Simulation summary

With PBEsol, we obtain for monoclinic ZnMnS2 (space group Cm, No. 8) ((010) biaxial strain, ε = +1.5%) a magnetization M of 0.00 Bohr magnetons per atom. Calculations on tetragonal Co8MoNb2Ti (space group P-4m2, No. 115) ((100) biaxial strain, ε = -2%) with PBE yield a magnetization M of 0.27 Bohr magnetons per atom. With PBEsol, we obtain for cubic AlCo2W (space group Fm-3m, No. 225) (magnetic ordering: ferromagnetic) a magnetization M of 0.46 Bohr magnetons per atom. With PBE, we obtain for monoclinic MnNaF4 (space group P21/c, No. 14) ((001) biaxial strain, ε = +1%) a magnetization M of 0.67 Bohr magnetons per atom. Calculations on rock-salt MnS (external pressure of 3 GPa) with PBE (remark: not the ground state) yield a magnetization M of 2.16 Bohr magnetons per atom. With PBE, we obtain for CoPtNi2Al4 (space group I4/mmm) (-1.5% biaxial strain in the (001) plane) a magnetization M of 0.12 Bohr magnetons per atom. Calculations on tetragonal Cr2SrAs2 (space group I4/mmm, No. 139) (+2.4% [001] uniaxial strain) with BLYP yield a magnetization M of 0.00 Bohr magnetons per atom. Calculations on Co3ZnF8 (space group P2/m) (+3% uniaxial strain along [010]) with WC yield a magnetization M of 0.75 Bohr magnetons per atom. With vdW-DF-cx, we obtain for monoclinic VGaAs2I2 (space group Cm, No. 8) a magnetization M of 0.12 Bohr magnetons per atom. With PBEsol, we obtain for orthorhombic Ni2Rh2LaSm (space group Imm2, No. 44) (with the lattice vectors of SmLaRh2Pt2) a magnetization M of 0.91 Bohr magnetons per atom. With PBE+U, we obtain for Rb2Mn3O7 (space group P-421m) a magnetization M of 0.75 Bohr magnetons per atom. With HSE06, we obtain for monoclinic AlFeSc2O6 (space group C2/m, No. 12) (remark: doubtful) a magnetization M of 0.19 Bohr magnetons per atom. Calculations on tetragonal Ni2YNaF8 (space group I422, No. 97) with r2SCAN yield a magnetization M of 0.33 Bohr magnetons per atom. Calculations on rhombohedral HgCo4Mn2Ge (space group R-3m, No. 166) with r2SCAN yield a magnetization M of 1.40 Bohr magnetons per atom. With LAK, we obtain for CaCu5-type Co5Gd (-4.5% [0001] uniaxial strain) a magnetization M of 2.57 Bohr magnetons per atom. Experiment gives unstrained Co5Gd (CaCu5 type, P6/mmm) a saturation moment per atom of 0.217 μB (1.4 K). With PBE, we obtain for ZrCoN2 (space group R-3m) (remark: not the ground state) a magnetization M of 0.24 Bohr magnetons per atom. Calculations on MnSe (space group P63/mmc) with PBE (remark: not the ground state) yield a magnetization M of 1.96 Bohr magnetons per atom. With r2SCAN, we obtain for MoCo (space group R-3m) (remark: not the ground state) a magnetization M of 0.83 Bohr magnetons per atom. With PBEsol, we obtain for Fe2Co2Ni (space group I4mm) (+2.4% shear strain between [110] and [001]) a magnetization M of 1.83 Bohr magnetons per atom. With r2SCAN, we obtain for SrLaFe2O6 (space group P4/mmm) (spins ferromagnetic) a magnetization M of 0.88 Bohr magnetons per atom. Calculations on tetragonal GaMnCu2Se4 (space group I-4, No. 82) with PBEsol yield a magnetization M of 0.50 Bohr magnetons per atom. Calculations on Li2FeTe2 (space group P-4m2) (+0.5% biaxial strain in the (001) plane) with PBEsol (remark: not the ground state) yield a magnetization M of 0.79 Bohr magnetons per atom. Calculations on a 2D sheet of FeRuBr6 (both in-plane lattice constants changed by +1.6%) with PBEsol (remark: doubtful) yield a magnetization M of 0.48 Bohr magnetons per atom. With WC, we obtain for tetragonal InCu2Co (space group P4mm, No. 99) a magnetization M of 0.14 Bohr magnetons per atom. With LDA, we obtain for tetragonal Cr2MnO4 (space group I41md, No. 109) a magnetization M of 0.00 Bohr magnetons per atom. In experiments on Cr2MnO4 (phase not stated), the saturation moment per atom is 0.171 μB (4.2 K, measured at 10 kOe). With PBEsol, we obtain for trigonal AlNiCo (space group P3m1, No. 156) ((10-10) biaxial strain, ε = -0.75%) a magnetization M of 0.36 Bohr magnetons per atom. Calculations on hexagonal SnAlCr4C2 (space group P-6m2, No. 187) with PBEsol yield a magnetization M of 0.12 Bohr magnetons per atom. Calculations on tetragonal CrBaSb2 (space group I4/mmm, No. 139) (external pressure of 2 GPa) with PBE yield a magnetization M of 0.00 Bohr magnetons per atom. Calculations on MnCo7O12 (space group P-1) with PBE+U yield a magnetization M of 0.10 Bohr magnetons per atom. With PBE, we obtain for rhombohedral InCo4Fe2Ge (space group R-3m, No. 166) a magnetization M of 1.37 Bohr magnetons per atom. Calculations on hexagonal FePt (space group P-6m2, No. 187) with PBEsol yield a magnetization M of 1.56 Bohr magnetons per atom. When FePt (L1_0, P4/mmm) is measured, the saturation moment per atom is 1.7 μB (approximate value, magnetometry). With r2SCAN, we obtain for rhombohedral Fe3Li2AsO8 (space group R-3m, No. 166) a magnetization M of 0.36 Bohr magnetons per atom.